Calculated properties

compound  space group  method  result
TiTaAu  P4/nmm, tetragonal  DFT (r2SCAN)  mean Bader atomic volume of titanium 10.8 Å3; mean Bader atomic volume of tantalum 19.8 Å3; mean Bader atomic volume of gold 21.1 Å3
Y5CoAg2  Pbam  DFT (r2SCAN)  mean Bader atomic volume of yttrium 19.8 Å3; mean Bader atomic volume of cobalt 32.7 Å3; mean Bader atomic volume of silver 38.0 Å3
C12H4Cl4S4  P21/c, monoclinic  r2SCAN+rVV10  mean Bader atomic volume of carbon 9.9 Å3; mean Bader atomic volume of hydrogen 5.6 Å3; mean Bader atomic volume of sulfur 22.9 Å3; mean Bader atomic volume of chlorine 28.4 Å3
Hg3PaSe2Br6  C2/m, monoclinic  r2SCAN+rVV10  mean Bader atomic volume of mercury 29.2 Å3; mean Bader atomic volume of protactinium 18.9 Å3; mean Bader atomic volume of selenium 32.1 Å3; mean Bader atomic volume of bromine 36.7 Å3
SrSn3Cl8  Pm-3m, cubic  r2SCAN+rVV10  mean Bader atomic volume of strontium 18.4 Å3; mean Bader atomic volume of tin 21.9 Å3; mean Bader atomic volume of chlorine 29.4 Å3
SrCaPd4In2  P-6m2, hexagonal  DFT (r2SCAN)  mean Bader atomic volume of strontium 19.8 Å3; mean Bader atomic volume of calcium 13.7 Å3; mean Bader atomic volume of palladium 24.4 Å3; mean Bader atomic volume of indium 22.9 Å3
AlTe  C2/m  r2SCAN+rVV10  mean Bader atomic volume of aluminum 11.0 Å3; mean Bader atomic volume of tellurium 49.0 Å3
Ca3N2  Pbcn, orthorhombic  DFT (r2SCAN)  mean Bader atomic volume of calcium 13.9 Å3; mean Bader atomic volume of nitrogen 22.6 Å3
Rh4Cu2B3  Amm2, orthorhombic  DFT (r2SCAN)  mean Bader atomic volume of rhodium 14.0 Å3; mean Bader atomic volume of copper 11.2 Å3; mean Bader atomic volume of boron 6.7 Å3
Hf3Co4Ge2Si2  Immm  DFT (r2SCAN)  mean Bader atomic volume of hafnium 13.2 Å3; mean Bader atomic volume of cobalt 12.8 Å3; mean Bader atomic volume of germanium 18.8 Å3; mean Bader atomic volume of silicon 13.5 Å3
Ca2Ni2RhGe2  Pmma, orthorhombic  DFT (r2SCAN)  mean Bader atomic volume of calcium 14.5 Å3; mean Bader atomic volume of nickel 15.8 Å3; mean Bader atomic volume of rhodium 19.7 Å3; mean Bader atomic volume of germanium 24.3 Å3
Ra2AcBiO6  R-3, rhombohedral  DFT (r2SCAN)  mean Bader atomic volume of radium 28.0 Å3; mean Bader atomic volume of bismuth 12.5 Å3; mean Bader atomic volume of actinium 20.5 Å3; mean Bader atomic volume of oxygen 15.6 Å3
SbTe3O8  Ia-3, cubic  DFT (r2SCAN)  mean Bader atomic volume of antimony 11.3 Å3; mean Bader atomic volume of tellurium 18.5 Å3; mean Bader atomic volume of oxygen 14.8 Å3
Tl3U2VSe6  C2/m, monoclinic  r2SCAN+rVV10  mean Bader atomic volume of thallium 30.2 Å3; mean Bader atomic volume of uranium 21.6 Å3; mean Bader atomic volume of vanadium 12.9 Å3; mean Bader atomic volume of selenium 31.1 Å3
Sr6In5Sn  Cmmm, orthorhombic  DFT (r2SCAN)  mean Bader atomic volume of strontium 21.8 Å3; mean Bader atomic volume of indium 44.0 Å3; mean Bader atomic volume of tin 48.9 Å3
BaMnAsO6  P312, trigonal  r2SCAN+U  mean Bader atomic volume of barium 25.6 Å3; mean Bader atomic volume of manganese 6.5 Å3; mean Bader atomic volume of arsenic 5.9 Å3; mean Bader atomic volume of oxygen 14.1 Å3